ordered Mg0.5Zn0.5O (Pna2_1, no. 33); G₀W₀@r2SCAN; calculated excess of the least direct gap over the band gap by G0W0, before the exciton: 0.00 eV
inverse trirutile Cr2MoO6; r2SCAN+U; calculated least direct gap: 1.37 eV
Y2Te3 (R-3m); HSE06+D3; net magnetic moment: 0.00 μB per atom
(0001) W2As3TeSe3 surface (P312, no. 149); r2SCAN+rVV10; surface energy: 0.14 J/m²
SrCa2Ni3Ir3 (C2/m), (001) surface; r2SCAN; surface energy: 0.86 J/m²
Ac3GaO (Pm-3m, no. 221); r2SCAN; net magnetic moment: 0.00 μB per atom
CaZr3N4 (Pm-3m); r2SCAN; shear modulus: 166 GPa; Young's modulus: 401 GPa
CdCN2 (cadmium cyanamide) (R-3m, no. 166); HSE06; calculated least direct gap: 3.75 eV